## PrZn2Al2 [I4/mmm]
r2SCAN meta-GGA results
resistivity temperature coefficient α at room temperature: 0.37 % per K
volume resistivity at 77 K: 2.0 μΩ cm
resistivity of a 8 nm nanowire along the most favorable of the three axes at room temperature: 33 μΩ cm
current-weighted electron mean free path at room temperature: 15 nm
Drude relaxation time at room temperature: 16 fs
electron thermal conductivity k_e at room temperature (WF law): 57 W/m-K

## Ba2CuO2F2 [I4/mmm]
r2SCAN meta-GGA results
frequency of the highest phonon mode: 574 cm-1
frequency of the highest longitudinal optical (LO) mode at the Γ point: 574 cm-1
first moment of the normalized phonon density of states: 214 cm-1
θ_D (from mean phonon frequency): 411 K
largest phonon band gap: 0 cm-1
zero-point energy correction: 39.8 meV atom⁻¹